Calculated properties

Al(CH₃)₂Cl* → Al(CH₃)₂* + Cl* on Al/Co-terminated CoAl(110) with 6.6 preadsorbed CO per nm², 0.91 nm² of surface per periodic cell by rev-vdW-DF2 => r(Al···Cl) of the scissile bond in the transition structure 3.42 Å, magnitude of the TS imaginary frequency with the slab atoms held fixed 63 cm⁻¹, Bader charge on the adsorbate in the transition state (net) 0.18 e, ΔE_ZPE‡ for the forward reaction -0.01 eV